Computed values

Task: estimate the r²SCAN result for H_i near the interfaces of HfO2 with a SiO2 interlayer on Si(110) (0.1 Å into the amorphous SiO2 from interface 3, the second interface of SiO2 with HfO2, bonded to 1 O at charge +1, bonded to 2 Hf at charge -1) (remark: one site in one model; shallow levels aren't counted).
Answer: most stable defect charge state with the Fermi energy at the top of the silicon valence band 1 e and most stable charge state for a Fermi level at the Si conduction-band edge -1 e

Q: What does r²SCAN give for substitutional Ca on the Cu site in cuprite Cu2O?
A: The d_min(Ca–O), q = +1 is 2.21 Å and the Ca off-site displacement, q = +1 is 1.01 Å.

Task: estimate the r²SCAN result for the interstitially C-doped asymmetric Σ75 52.2° (3 -4 0)/(2 -11 10) GB of CsCl-type RuAl (site no. 2 of 125 in order of increasing energy from a machine-learning potential, 0.75 solutes per nm²) (remark: not checked against measurements).
Answer: ΔE_seg relative to the lowest-energy bulk site in RuAl (negative values favor segregation) -1.48 eV

Task: estimate the ωB97M-V//ωB97X-D3(BJ) result for the gas-phase dissociation InMe2(Me-amd)⁻ (rearranged) → InMe2 + Me-amd⁻ (Me-amd: N,N'-dimethylacetamidinato) (remark: not checked against measurements; the ion is at best metastable).
Answer: dissociation energy (T = 0 K) 1.59 eV

Task: estimate the binary-encounter-Bethe (BEB) theory on Hartree-Fock orbitals with an ωB97M-V threshold result for gaseous Os(OH)3 (name: trihydroxoosmium) (remark: not checked against measurements; Hartree-Fock's electronic state may differ from DFT's).
Answer: total electron impact ionisation cross-section at 10 eV 0.133 Å², total electron impact ionisation cross-section at 12 eV 0.550 Å², total electron impact ionisation cross-section at 15 eV 1.37 Å², total electron impact ionisation cross-section at 20 eV 3.32 Å², total electron impact ionisation cross-section at 30 eV 6.54 Å² and total electron impact ionisation cross-section at 50 eV 9.43 Å²

Q: What does ωB97M-V/SMD//B3LYP-D4 give for the second transition state in the aqueous cleavage of the Si-O bond of Si(OH)2(O⁻)-OSiH3 (a cluster model of SiO2 in an alkali) by HF with H3O⁺ (3 further explicit waters, etchant at 1 mol/L, its parts already together, associative path; at this point: H transfer)?
A: The Wiberg bond order between the central Si and the leaving O is 0.40, the charge of the central Si in Knizia's intrinsic atomic orbital scheme is 1.91 e and the IAO atomic charge on the departing O atom is -0.91 e.

Q: What does r2SCAN+rVV10 give for initially clean monoclinic HfO2(-111) with 0.8 HBr per nm² adsorbed (1.31 nm² supercell)?
A: The mean net atomic charge (Bader) of added H with 1 O neighbors is 0.60 e and the average H–O bond length of added H bonded to 1 O is 0.966 Å.

Q: What does CCSD(T)//PBE0-D3(BJ) give for the gas-phase reaction Sb(NEtMe)3 → Sb(NHMe)(NEtMe)2 + C2H4 (remark: not checked against measurements)?
A: The ΔH‡ (298 K), one step is 257.4 kJ mol⁻¹.

Q: What does ωB97M-V/C-PCM//B3LYP-D4 give for breaking of the Si–O bond in the SiO2 model compound Si(OH)2F-OSi(OH)3 by HF combined with HCl under aqueous conditions (explicit solvation by 3 extra waters, 1 molar etchant in preassociated form, associative channel) (remark: this method missed its lab check)?
A: The Gibbs free energy barrier at 25 °C (largest rise from the reactants or any preceding minimum) is 37.3 kJ mol⁻¹ and the log10 of the pseudo-first-order Eyring rate constant per bond in s⁻¹ at 25 °C and 1 mol/L preassociated etchant is 6.3.

Q: What does LC-ωPBE-D3(BJ)/SMD//B3LYP-D4 give for the splitting of the silicon model compound Si(SiH3)(OH)2-SiH3 at the Si-Si bond by the OH⁻ anion in water (3 additional explicit H₂O, etchant at 1 mol L⁻¹, associative reaction path) (remark: this method missed its lab check)?
A: The free energy of the product complex with respect to the isolated reactants at 25 °C is -109.3 kJ mol⁻¹.

Q: What does LAK on r2SCAN geometries give for an O atom (bonded to 2 In and 1 Ga; to 2 In, 1 Ga and 1 Zn without the defect; 2.80 Å from the defect) at an O vacancy holding two H (charge 0; as two H on metals; the missing O was bonded to 3 In and 1 Ga; nearest metals Ga at 1.9 Å, In at 2.3 Å, In at 2.6 Å, In at 2.6 Å and Ga at 3.3 Å) in amorphous indium gallium zinc oxide with an atomic ratio of In:Ga:Zn = 2:1:2 (remark: such values missed their lab check; a learned potential made the glass)?
A: The electric quadrupole coupling constant C_Q of the O-17 nucleus is 3.24 MHz.

Q: What does LAK on r2SCAN geometries give for an O atom (bonded to 1 In and 2 Ga at 1.86 to 2.14 Å) in amorphous indium gallium zinc oxide with an atomic ratio of In:Ga:Zn = 1:2:1 (quenched structure 4, no defects) (remark: such values missed their lab check; a learned potential made the glass)?
A: The electric quadrupole coupling constant C_Q of the O-17 nucleus is 6.12 MHz.

Q: What does r²SCAN give for the 13 non-hydroxyl O atoms (those within 4 Å of the defect) at interstitial H (charge -1; as a hydroxyl; nearest metals Zn at 2.4 Å, Zn at 2.6 Å, Zn at 2.7 Å, Zn at 2.7 Å and Zn at 2.9 Å) in amorphous In-Zn oxide (In:Zn = 1:1) (remark: not checked against measurements; a learned potential made the glass; it may ionize in a larger cell; metals trap two of the electrons, and in HSE06 such forms are almost never as stable as charge +1; includes a lasting rearrangement of the glass; without the cell's charged background, about 0.2 eV higher per unit of positive charge)?
A: The average initial-state O 1s core-level binding energy shift relative to the same atoms in the defect-free structure is 0.00 eV.

Q: What does harmonic transition-state theory on rev-vdW-DF2 give for the bond scission of adsorbed CH3CHC(O)CHCHCCH that gives CH2CHC(O)CHCHCCH* and H* on molybdenum (110) (remark: this method missed its lab check on barriers)?
A: The log10 of the rate constant of the forward reaction in s⁻¹ at 200 °C is 9.6, the log10 of the rate constant of the forward reaction in s⁻¹ at 300 °C is 10.1, the log10 of the rate constant of the forward reaction in s⁻¹ at 400 °C is 10.4 and the log10 of the backward rate constant in site⁻¹ s⁻¹ at 300 °C and unit coverages is 4.2.

Task: estimate the r2SCAN-D4//ωB97M-V result for the gas-phase reaction RhF3 + NH3 → RhF2(NH2) + HF (remark: not checked against measurements; the saddle lies below the separated products; the reactants first form a complex; the barrier from the reactants' complex may be much higher).
Answer: enthalpy of activation, ΔH‡, at T = 298 K for a single step, with separated reactants as the zero of enthalpy -60.0 kJ mol⁻¹

Q: What does ωB97X-D3(BJ) give for gaseous GeMe(OMe)2 (name: dimethoxo(methyl)germanium)?
A: The Ge–C interatomic distance (central atom to ligand) is 1.951 Å, the Ge–O interatomic distance (central atom to ligand) is 1.791 Å, the smallest carbon–germanium–oxygen angle is 104 °, the max. bond angle C-Ge-O is 106 ° and the O-Ge-O bond angle is 109 °.

Q: What does HSE06 on r2SCAN geometries give for an O atom (bonded to 2 In and 2 Zn; 3.50 Å from the defect) at interstitial H (charge -1; as a hydroxyl; nearest metals Zn at 2.2 Å, Zn at 2.3 Å, In at 2.5 Å, In at 2.6 Å and In at 2.6 Å) in amorphous indium zinc oxide with an atomic In:Zn ratio of 1:3 (remark: such values missed their lab check; a learned potential made the glass; it may ionize in a larger cell; metals trap two of the electrons, and in HSE06 such forms are almost never as stable as charge +1; includes a lasting rearrangement of the glass)?
A: The electric quadrupole coupling constant C_Q of the O-17 nucleus is -2.21 MHz.

Task: estimate the HSE06 at r2SCAN's lattice result for interstitial H next to interstitial O in HfZrO4 (space group Pc) (polar orthorhombic phase, Hf and Zr in alternate (001) planes, charge -1, at a 3-fold site of O, C1 symmetry) (remark: further local modes may be missing).
Answer: H···O distance from the defect H atom to the nearest acceptor it points toward 1.623 Å and bond length r(O–H) in the defect centre 0.979 Å

Task: estimate the r2SCAN ΔSCF on r2SCAN+rVV10 geometries result for an N atom (bonded to 2 C and Si; accepting an H bond from O) of intact adsorbed SiMe2(NMe2)2 on a-Al2O3 (7.2 OH/nm²) (adsorbed at a surface density of 0.90 × 10¹⁴ per cm²) (remark: not checked against measurements; one small patch, and a learned potential made the glass; the surface is metastable, as it has a lower form).
Answer: N 1s CLS (ref.: N bonded to 2 C and 1 Si in BDMADMS gas) 0.96 eV, N 1s core-electron binding-energy shift excluding final-state effects, relative to N coordinated by 2 C and Si in gas-phase SiMe₂(NMe₂)₂ 1.82 eV and final-state term of the N 1s CLS vs N bonded to 2 C and Si in SiMe2(NMe2)2(g) -0.86 eV

Q: What does ωB97X-D3(BJ) give for gaseous SiH3(hfac) (name: (hexafluoroacetylacetonato)silane)?
A: The Si–H interatomic distance (central atom to ligand) is 1.478 Å, the shortest Si–O bond length (central atom to ligand) is 1.693 Å, the maximum Si–O distance (central atom to ligand) is 2.743 Å, the minimum bond angle θ(H–Si–H) is 109 °, the θ_max(H–Si–H) is 115 ° and the smallest hydrogen–silicon–oxygen angle is 71 °.

Q: What does r2SCAN + spin-orbit coupling + Boltzmann transport with a constant mean free path give for Ga4Cr (space group Im-3m, no. 229) (at the r2SCAN equilibrium geometry) (remark: not checked against measurements)?
A: The orbital contribution to the transverse MR ratio (3-axis avg., B·λ = 100 T·nm) is 2.8 %, the orbital contribution to the transverse MR ratio (3-axis avg., B·λ = 1000 T·nm) is 130 %, the longitudinal orbital MR ratio [ρ(B) − ρ(0)]/ρ(0) at Bℓ = 100 T nm, three-axis mean is 0.86 % and the longitudinal orbital MR ratio [ρ(B) − ρ(0)]/ρ(0) at Bℓ = 1000 T nm, three-axis mean is 12 %.

Task: estimate the rev-vdW-DF2 result for atomic Al adsorbed on Al/Ni-terminated NiAl(110) precovered with 12.2 Al per nm² (supercell area of 1.64 nm²) (remark: this method missed its lab check on clean surfaces; the surface itself rearranges).
Answer: E_form relative to bulk Al -0.29 eV

Task: estimate the ωB97M-V without VV10//ωB97X-D3(BJ) result for gaseous BCl(OiPr) (name: chloro(isopropoxo)boron) (remark: not checked against measurements).
Answer: static isotropic electronic polarizability α_iso 11.2 Å^3

Task: estimate the r2SCAN+rVV10 result for SiHMe3 adsorbed on bare α-quartz SiO2(0001), closed by siloxane bridges (coverage 0.70 per nm², intact).
Answer: deformation energy of the substrate 0.00 eV, ΔE_def of the adsorbate 0.01 eV, E_int between the deformed adsorbate and surface -0.30 eV and non-local dispersion part of the adsorption energy -0.23 eV